Computed values

Q: What does SevenNet-l3i5 (machine-learned potential) give for Pb2TiCrO6 (P4/mmm)?
A: The elastic constant C44 is 80.92 GPa.

Q: What does PET-MAD-S 1.6 (machine-learned potential) give for Ag2 F1 I1 (R-3m, #166) (remark: doubtful: it relaxed to a cell whose proportions differ from the given one's by over 8%)?
A: The elastic constant C44 is 12.83 GPa, the Poisson's ratio (Hill average) is 0.409, the longitudinal speed of sound in a polycrystal is 2.926 km/s, the transverse speed of sound in a polycrystal is 1.147 km/s and the elastic Debye temperature is 141.4 K.

Task: estimate the MACE-MPA-0+D3(BJ) (machine-learned potential) result for Au4 K1 La1 O8 (I-4, #82).
Answer: elastic constant C44 37.56 GPa, Poisson's ratio (Hill average) 0.327, longitudinal speed of sound in a polycrystal 3.895 km/s, transverse speed of sound in a polycrystal 1.976 km/s and elastic Debye temperature 271.6 K

Q: What does SevenNet-0 (machine-learned potential) give for Cu1 O2 Zn1 (P3m1, #156)?
A: The elastic constant C44 is 21.86 GPa, the Poisson's ratio (Hill average) is 0.413, the longitudinal speed of sound in a polycrystal is 5.264 km/s, the transverse speed of sound in a polycrystal is 2.024 km/s and the elastic Debye temperature is 297.9 K.